BaMgCO3F2 (P63/m) by r2SCAN+D4 → lowest zone-centre optic mode frequency (negative when imaginary) 74.96 1/cm, orientationally averaged electronic relative permittivity εr,∞ 2.605, isotropically averaged refractive index n(λ → ∞) 1.614, optical anisotropy Δn (ne − no) -0.094